Computed values

## reaction Ta((CH3)3CN)* → Ta* + (CH3)3CN* on Al-terminated Al3Ta(110) precovered with 17.2 Al per nm², A = 1.4 nm²
RPBE//rev-vdW-DF2 results
remark: the surface itself rearranges; the layer rearranges into a higher form than its reference, and a lower one may exist; an adsorbed state may be short-lived; the barrier may be far too high, as the path may not begin at the reactant's lowest pose; a lower path, on which other bonds change too, may exist; only an estimate, as no saddle converged
intrinsic activation energy of the surface step, from the adsorbed reactant: 2.11 eV

## [Au(NO3)2]⁻ in aqueous solution, linear, singlet, ligand bound by 2 O; ligand, in any protonation state: nitrate
B3LYP-D4/C-PCM with no outer waters results
ZPE: 82.0 kJ/mol
Au coordination number: 2

## AlP:Cd (F-43m, [Cd] = 1.5×10²¹ cm⁻³, 6.25% of the Al sublattice), periodic neutral impurities, r2SCAN lattice of the undoped host, spin-orbit coupling neglected
TASK on r2SCAN geometries results
remark: not checked against measurements
energy of the lowest VBM-derived level in the doped crystal relative to the undoped VBM: -0.511 eV
SW of the lowest VBM sublevel: 19 %
shift of the second-lowest VBM sublevel (doped − undoped): 0.240 eV
spectral weight in the next-to-lowest level arising from valence band edge splitting: 77 %

## ZnEt2 adsorbed on bare rutile GeO2(110), non-dissociative adsorption, θ = 0.93 nm⁻²
r2SCAN+rVV10 results
remark: at best metastable, as a reacted form is lower in r2SCAN+rVV10
surface preparation energy (distortion to the adsorption geometry): 0.23 eV
deformation energy of the adsorbate: 0.26 eV
adsorbate-slab interaction energy, excluding deformation energies: -1.68 eV
non-local dispersion part of the adsorption energy: -0.51 eV

## Hf0.5Zr0.5O2 in the orthorhombic Pbcn structure, on a (101) polar-phase template at +3% epitaxial strain, in its own energetically favored orientation, one Hf16Zr16O64 quasirandom configuration
r2SCAN+rVV10 results
unit-cell volume per cation site: 36.50 Å3
average biaxial film stress σ_f (compressive negative): -0.9 GPa

## InMe3 adsorbed on AlN(0001), with three F for every four top Al atoms, non-dissociative adsorption, θ = 1.00 nm⁻²
r2SCAN+rVV10 results
remark: partly dissociated, with a bond stretched by over 18%; the slab has an unscreened polarization field; at best metastable, as a reacted form is lower in r2SCAN+rVV10; a bond of the surface opens
surface preparation energy (distortion to the adsorption geometry): 1.68 eV
deformation energy of the adsorbate: 3.07 eV
adsorbate-slab interaction energy, excluding deformation energies: -7.37 eV
non-local dispersion part of the adsorption energy: -0.43 eV

## the aqueous cleavage of the Si-Si bond of Si(OH)3-SiH2CH3 (a cluster model of carbon-doped silicon) by F⁻, 3 further explicit waters, etchant at 1 mol/L, associative path
PBE0-D3(BJ)/SMD//B3LYP-D4 results
remark: this method missed its lab check
ΔG(separated reactants → reactant complex) at 25 °C: 12.1 kJ/mol
Gibbs free energy of the first transition state (Si-F bond formation) relative to the separated reactants at 25 °C: 46.2 kJ/mol
ΔG of the first intermediate (adduct) vs. separated reactants at 25 °C: 39.5 kJ/mol
ΔG(TS2, Si–Si cleavage) vs. separated reactants at 25 °C: 78.0 kJ/mol
G_rel of intermediate 2 after bond scission and attachment of a new group to the center (25 °C, reference: separated reactants): 48.1 kJ/mol
Gibbs free energy of the product complex relative to the separated reactants at 25 °C: -72.5 kJ/mol

## elemental silicon, Ga_Si–Pt_Si pair, most favourable atomic arrangement for each defect charge
DD-r2SCAN results
remark: the spin is unsure
acceptor ionization energy (0/1-): 0.78 eV
d(E_T − E_V)/dp, 0/-1 level: -5 meV/GPa
pressure coefficient of the (0/-1) transition level relative to the conduction band, as depth below the CBM: -12 meV/GPa

## unmodified rhenium (0001), ordered monolayer of the thiol C8H18S (R-SH → RS* + ½ H2, R = octyl), 5.08 molecules/nm², 1 per cell
BEEF-vdW on rev-vdW-DF2 geometries results
remark: this kind of calculation missed its lab check; such changes were mostly too negative
work function difference (coated minus uncoated): -1.58 eV

## gaseous AlMe2(NC4H8)⁺, doublet, cation of: dimethyl(pyrrolidino)aluminium
ωB97X-D3(BJ) results
Hirshfeld charge on Al: 0.70 e
Hirshfeld charge per methyl ligand: -0.10 e
Hirshfeld charge on the pyrrolidino ligand: 0.50 e
Hirshfeld ρ_s(Al): 0.05
Hirshfeld fragment spin population per methyl ligand: 0
Hirshfeld spin population on the pyrrolidino ligand: 0.95

## amorphous Ga-Zn-O with Ga:Zn = 1:1, Zn atom (bonded to 5 O; 3.96 Å from the defect) at an O vacancy (charge 0; the missing O was bonded to 1 Ga and 3 Zn; nearest metals Zn at 1.5 Å, Zn at 1.6 Å, Zn at 1.9 Å, Ga at 1.9 Å and Zn at 3.7 Å)
LAK on r2SCAN geometries results
remark: such values missed their lab check; a learned potential made the glass
⁶⁷Zn C_Q: -23.1 MHz

## an N vacancy with added 2 F near the interface of Al2O3 on Al0.25Ga0.75N(0001), 1.5 Å into the Al0.25Ga0.75N from interface 1, the Ga face, (0001), of Al0.25Ga0.75N against Al2O3
HISS results
remark: one site in one model; the defect moves or rebonds away from this site; includes a wider rearrangement of the stack; not checked against measurements
−ΔE for the capture of 2 free F atoms, with q = +1 before and after capture: 8.74 eV
energy gained on binding 2 isolated fluorine atoms, Fermi level at mid-gap of Al0.25Ga0.75N: 8.74 eV

## titanium [P6_3/mmc, No. 194], P_i, PH3 and H2 partial pressures of 1 bar each, compound formation neglected
RPBE on rescaled r2SCAN geometries results
remark: not checked against measurements; beyond the dilute limit, so only a formal value
log10 of the equilibrium concentration of dissolved P in atoms per host atom at 100 °C: 12.3
log10 of the equilibrium concentration of dissolved P in atoms per host atom at 400 °C: 7.1
log10 of the equilibrium concentration of dissolved P in atoms per host atom at 800 °C: 4.8

## bare Ru(0001), band of the C-O stretch of CO bonded to Ru (one mode per cell) at the reacting site after the step CoCp(CO)2 → Co(C5H5)(CO)* + CO*, 1.0 nm² cell
r2SCAN+rVV10 results
remark: such values missed their lab check in r2SCAN+rVV10; the product may have lower forms
harmonic vibrational wavenumber ν̃: 1986 1/cm
harmonic wavenumber ν̃ of the deuterated analogue (D instead of H): 1986 1/cm

## amorphous Zr2Al2O7, one H2 molecule, at one cell's bottleneck, in a ring of 3 Al, 1 Zr and 4 O atoms, centred 1.64 Å from the nearest atom of the undisturbed glass, closest contact H to O 1.76 Å
r2SCAN on r2SCAN+rVV10 geometries results
remark: not checked against measurements; a learned potential made the glass; for the intact gas, which may also react with the glass; a lower path may be missing
permeation barrier (highest point on the lowest-barrier path through the glass, relative to the free gas): 2.34 eV
activation energy for diffusion, from the most stable site to the top of the easiest path through the glass: 2.10 eV

## extra rhodium atom in phosphosilicate glass with a 1:8 P-to-Si ratio, mean over the most stable site of each cell
r2SCAN meta-GGA results
remark: not checked against measurements; the glass is a bond-switching model; inside a band
(3+/2+) level relative to the valence band maximum: -1.02 eV

## V-doped 2H-MoTe2 (P63/mmc) with 4.17% of Mo sites substituted (5.4×10²⁰ cm⁻³), bulk layered host at its undoped r2SCAN+rVV10 lattice constants, regularly spaced neutral dopants, without spin-orbit effects
TASK on r2SCAN+rVV10 geometries results
remark: not checked against measurements
number of free holes contributed by each dopant atom: 1

## hydroxylated monoclinic HfO2(-111) surface (2.3 terminal OH/nm², 2.3 bridging OH/nm²), surface O atom (bonded to 2 Hf, and to Zr of the adsorbate; 0.7 Å below the adsorbate-free surface's top heavy atom) beside the adsorbed product of the step O-H* + O-Zr(C5H5)(NMe2)2* → (O)2Zr(C5H5)(NMe2)* + HNMe2 (earlier: ZrCp(NMe2)3 binds at O-H and loses NMe2 as HNMe2), coverage 0.76 × 10¹⁴ cm⁻²
PBEsol ΔSCF on r2SCAN+rVV10 geometries results
remark: its lab check passed, but had no case like this; the product may have lower forms
BE(O 1s) relative to E_vac of the surface prior to adsorption (single-line experimental calibration): 534.88 eV
binding energy offset of the oxygen 1s photoemission peak from the substrate's own peak: -0.47 eV

## scission of a ring bond in cyclo[C(CH3)(O)CHCCCH]*, yielding CH3C(O)CHCCCH*, on Rh(100)
harmonic transition-state theory on optB88-vdW//rev-vdW-DF2 results
remark: the same calculation in rev-vdW-DF2 missed its lab check on barriers
log10 k_fwd (s⁻¹) at 200 °C: 3.1
log10 k_fwd (s⁻¹) at 300 °C: 5.0
log10 k_fwd (s⁻¹) at 400 °C: 6.4
decadic logarithm of the backward rate coefficient in s⁻¹ at 300 °C: -2.7

## 4H-SiC [P63mc], Ba on C's site, 4H polytype, hexagonal (h) C site, charge +2, 2 unpaired electrons, no free-carrier scattering, averaged over directions
HSE06 (partly with r2SCAN force constants) + T-matrix and Boltzmann transport results
remark: the same calculation in r2SCAN missed its lab check on dopants that give free carriers; the defect's scattering is probably a little low; leaves out scattering by the defect's spin or reorientation; from a small supercell, whose images affect the defect strongly
lattice contribution to the thermal conductivity at 300 K with 1 × 10¹⁷ defects per cm³: 467 W/mK
κ_lat(300 K) at a defect concentration of 1×10¹⁸ cm⁻³: 441 W/mK
lattice thermal conductivity at 300 K for a defect concentration of 1 × 10¹⁹ cm⁻³: 334 W/mK
κ_latt(300 K) at a defect concentration of 1×10²⁰ cm⁻³: 134 W/mK

## unmodified copper (110), ordered monolayer of the thiol C4H10S (R-SH → RS* + ½ H2, R = butyl), 4.46 molecules/nm², 2 per cell
rev-vdW-DF2 results
remark: not checked against measurements
bare-substrate work function: 4.72 eV

## clean wz-ZnO(10-10) surface, ordered monolayer of the amine C4H11N (R-NH2 → RNH2*, R = butyl), 2.98 molecules/nm², 1 per cell
rev-vdW-DF2 results
count of tail torsion angles in the gauche state: 0 per cell
⟨N_bonds⟩ (molecule–surface): 1 per molecule
bond distance between the adsorbate N and the surface Zn: 2.07 angstrom

## transition state of the gas-phase ligand exchange Cu(dmap)2 + AlH(CH3)2 → CuH(dmap) + Al(dmap)(CH3)2, doublet path, step 2 of 2; dmap: 1-dimethylamino-2-propoxide
ωB97X-D3(BJ) results
d(Al–O) for the bond formed by the reaction: 1.81 angstrom
MBO of the Al–O bond that forms in the reaction: 1.15

## second saddle point along the path for aqueous-phase Si–N cleavage by HF2⁻ in a SiF3–NHSiF3 cluster representing silicon nitride, 3 further explicit waters, etchant at 1 mol/L, associative path; at this point: 2 H transfers
ωB97M-V/SMD//B3LYP-D4 results
Si-N Wiberg bond order (bond to the leaving group): 0.70
partial charge on the central Si from IAO population analysis: 1.99 e
intrinsic atomic orbital (IAO) charge of the departing nitrogen: -1.23 e

## alpha-aluminium oxide, Sn_Al, total magnetic moment 1 μB for q = 0 and 0 μB for q = -1
HISS results
remark: one charge is never the lowest (negative U); such values missed their lab check
spectral width of the emission at T = 0 K (e⁻ capture, initial q = 0): 0.75 eV
full width at half maximum of the emission band at 0 K for hole capture at charge -1: 0.71 eV

## gaseous FeCp(CO), name: carbonyl(cyclopentadienyl)iron
binary-encounter-Bethe (BEB) theory on G0W0 levels//ωB97X-D3(BJ) results
remark: not checked against measurements
electron-impact total ionization cross section (TICS) at 8 eV: 0.0907 Å²
electron-impact total ionization cross section (TICS) at 10 eV: 0.741 Å²
electron-impact total ionization cross section (TICS) at 12 eV: 1.65 Å²
electron-impact total ionization cross section (TICS) at 15 eV: 3.37 Å²
electron-impact total ionization cross section (TICS) at 20 eV: 7.03 Å²
electron-impact total ionization cross section (TICS) at 30 eV: 12.7 Å²

## isolated Al adatom on W(110) under 3% biaxial compressive strain
r2SCAN+rVV10 results
remark: this method missed its lab check on metal adatoms
E_ad, free-atom reference (negative for exothermic adsorption): -4.115 eV

## gallium(III) arsenide, Be_Ga–N_As pair, charge -1, C3v symmetry, atom: the defect's Be, with 1 N and 3 As as neighbours
r2SCAN meta-GGA results
Einstein frequency along the stiffest axis (all other atoms fixed): 436 1/cm
ν̃_E (intermediate-stiffness axis, all other atoms fixed): 375 1/cm
single-atom vibrational frequency in the softest direction with all other atoms frozen: 375 1/cm

## fifth intermediate in the aqueous cleavage of the Si-O bond of SiF3-OSi(OH)3 (a cluster model of SiO2) by OH⁻, 6 further explicit waters, etchant at 1 mol/L, associative path; at this point: adduct
B3LYP-D4/C-PCM results
length of the Si–O bond to the leaving group: 2.116 angstrom

## rutile stannic oxide [P4_2/mnm, No. 136], Tc_Sn, charge +2, spin 1/2, about D2h symmetry, nucleus: Tc with 6 O at 1.89 to 1.93 Å, part of the defect and with the most spin
DD-PBE0 on HSE06 geometries results
remark: transition-metal guests' couplings missed their lab check; the orbital term is left out, and may be large
a_iso for technetium-99: -294 MHz
⁹⁹Tc dipolar hyperfine constant b (A∥ = a + 2b): -136 MHz

## C/Al3Ti(110) (Al-terminated surface), C at its most stable site, 1.4 atoms/nm²
rev-vdW-DF2 results
max. host atom displacement: 0.21 angstrom
elastic energy of the host crystal: 0.27 eV

## amorphous In-Zn-O with In:Zn = 1:3, O atom (bonded to 1 In and 3 Zn; 3.64 Å from the defect) at interstitial H (charge -1; as a hydroxyl; nearest metals In at 2.6 Å, Zn at 2.7 Å, In at 2.7 Å, Zn at 2.9 Å and Zn at 2.9 Å)
r2SCAN meta-GGA results
remark: not checked against measurements; a learned potential made the glass; it may ionize in a larger cell; metals trap two of the electrons, and in HSE06 such forms are almost never as stable as charge +1; includes a lasting rearrangement of the glass; without the cell's charged background, about 0.2 eV higher per unit of positive charge; with the core hole its sign may differ
ΔE_B(O 1s, initial state) with respect to the pristine-film O average: 0.35 eV
O 1s BE shift (initial state only, same atom, defective minus pristine): 0.24 eV